* PbZrSn₂O₈ [Cmm2, No. 35]: PBE (remark: doubtful: it includes the strain energy of another functional's geometry) energy of mixing ΔE_mix (reference states: PbSn₃O₈ and PbZr₃O₈, both in space group Cmmm) 9.078 meV atom⁻¹